Calculated properties

B3LYP-D4/C-PCM predicts that the second transition state in the aqueous cleavage of the Si-O bond of Si(OSi(OH)3)2(OH)-OSi(OH)3 (a cluster model of SiO2) by F⁻ (3 further explicit waters, etchant at 1 mol/L, associative path; at this point: Si-O breaks) has an interatomic distance r(Si-O) for the bond to the departing group of 2.375 angstrom and an imaginary-mode frequency ν$_{i}$ (magnitude) of 175 1/cm.
RPBE predicts that a 5-atom Cu cluster on TiN(111), with a full layer of O in the places of the next N, and H on one O in three (lowest-energy structure found, unreacted with the surface) (remark: the same calculation in r2SCAN+rVV10 missed its lab check; the intact adatom is only metastable; an idealized termination) has an energy gain per atom on clustering of isolated adatoms (positive if clustering is favourable) of 1.40 eV and an E$_{detach}$ (one atom to an isolated adatom) of 2.26 eV.
harmonic free energies on RPBE//rev-vdW-DF2 gives an adsorbate layer of PF$_{3}$ on RuAl(100) with Al termination (in-plane cell area 1.07 nm²) (remark: not checked against measurements; rough, and ignores reactions) a θ$_{eq}$ at 200 °C and 10 Pa PF$_{3}$ of 0.9 per nm², a θ$_{eq}$ at 300 °C and 10 Pa PF$_{3}$ of 0.0 per nm² and a θ$_{eq}$ at 400 °C and 10 Pa PF$_{3}$ of 0.0 per nm².
r2SCAN-D4//ωB97X-D3(BJ) predicts that gaseous MoF4 (name: molybdenum tetrafluoride) (remark: the singlet is spin-contaminated, so the true gap is probably about twice this) has a ΔE$_{elec}$(singlet − triplet) of 0.48 eV.